a free-standing (110) film of 8 cation layers cut from monoclinic (P21/c) Hf0.5Zr0.5O2, Hf and Zr in alternate planes, with 1 × (O replaced by 2 F) on each face per 38 Å² cell by PBEsol on r²SCAN+rVV10 geometries (remark: not checked against measurements) -> surface energy σ (mean of both faces, relative to the crystal and free HF and H2O at 0 K) 0.36 J/m^2, E_rel w.r.t. bulk monoclinic P21/c, HF(g) and H₂O(g) at 0 K 106.4 meV per cation, polymorph energy of the bulk from which the slab was cut, measured from the monoclinic (P21/c) bulk 0.1 meV per cation, ΔE_rxn per O exchanged for 2 F (clean-slab reference, HF consumed, H₂O formed, negative if favored) -2.608 eV, absolute difference in E_vac between the top and bottom surfaces 0.04 eV
unsupported (110) nanosheet comprising 8 cationic layers of m-HfO₂ (P21/c), surface substitution 3 O → 2 N, coverage 1 per 38 Å² on each side by r²SCAN+rVV10 (remark: not checked against measurements) -> surface energy σ (mean of both faces, relative to the crystal and free NH3 and H2O at 0 K) 4.08 J/m^2, E_rel w.r.t. bulk monoclinic P21/c, NH₃(g) and H₂O(g) at 0 K 1205.9 meV per cation, oxygen-to-nitrogen exchange reaction energy of the bare film with NH₃, evolving H₂O, per 3 O replaced by 2 N (negative when favoured) 5.155 eV, absolute difference in E_vac between the top and bottom surfaces 0.00 eV, ionisation energy minus that of the adsorbate-free film (taken from the bulk valence band edge, mean of both sides) 0.07 eV
a free-standing (001) film of 6 cation layers cut from polar orthorhombic (Pca21) ZrO2, polar axis c, at -1.5% biaxial strain, with 1 × (OH⁻ added on the positive face and H⁺ added on the negative face) per 26 Å² cell by one-shot HSE06 on r²SCAN+rVV10 orbitals and geometries (remark: not checked against measurements) -> surface energy σ (mean of both faces, relative to the equally strained crystal and free H2O at 0 K) 1.19 J/m^2, energy relative to the bulk monoclinic (P21/c) phase without strain and free H2O at 0 K 399.9 meV per cation, energy of the equally strained parent crystal relative to the unstrained bulk monoclinic (P21/c) phase 80.7 meV per cation